Calculated properties

* Ba2AlNi3Ge4 (C222): r2SCAN (remark: doubtful: the cell and its end members may not have kept one structure) BaAl2Ge2–BaNi2Ge2 mixing energy (I4/mmm endmembers as reference) 34.55 meV per atom